Sr4Zr3TiO12 [P4/mmm] by HSE06 => calculated Eg 3.42 eV
Hf3Zr2Si4 [P41212] by r2SCAN => calculated Eg 0.00 eV
La2HfO5 [Pnma] by HSE06 => calculated Eg 5.32 eV
Cu4FeGe2S7 [C2] by r2SCAN => calculated Eg 0.83 eV